Simulation summary

Q: What does r2SCAN+U give for Ba$_{2}$TiF$_{6}$ (space group P2$_{1}$, No. 4)?
A: The net magnetic moment μ is 0.00 μ_B/atom.

Task: estimate the r2SCAN+rVV10 result for Fe$_{2}$PdS$_{4}$ (space group Fd$\bar{3}$m, No. 227).
Answer: volume 16.0 Å3/atom